DFT results

compound & space group & case & functional & remark & substitution energy [eV] \\
\hline
Ba$_{2}$Ca$_{2}$SbBiS & I4mm, #107 & N-for-S substitution, 1 in 5 & r2SCAN+SOC & doubtful: it includes the strain energy of another functional's geometry & 2.1 \\
Al$_{2}$CoFe & P4/mmm, #123 & Pt-for-Co substitution, 1 in 8 & r²SCAN & doubtful: it includes the strain energy of another functional's geometry & -1.2 \\
tetragonal MoGe$_{2}$ & - & Pb-for-Mo substitution, 1 in 9 & r2SCAN+rVV10 & - & 5.2 \\
InClBr$_{2}$ & P1, #1 & Te-for-Cl substitution (site 2 of 2), 1 in 8 & HSE06+D3(BJ) & doubtful: it includes the strain energy of another functional's geometry & 2.5 \\
GaSrP & Pnma, #62 & Cl-for-P substitution, 1 in 8 & r2SCAN-L & doubtful: it includes the strain energy of another functional's geometry & -0.5 \\
In$_{2}$Ti$_{4}$C & I4$_{1}$/amd, #141 & Zr-for-Ti substitution (13-fold site), 1 in 16 & HSE & - & -0.2 \\
AlHg$_{2}$AgTe$_{4}$ & I$\bar{4}$2m, #121 & Pb-for-Ag substitution, 1 in 4 & r²SCAN & doubtful & 0.6 \\
PtPdNi6 & P4/mmm & Mn substituting for Pd, 1 in 4 & GGA-PBEsol & - & -0.3 \\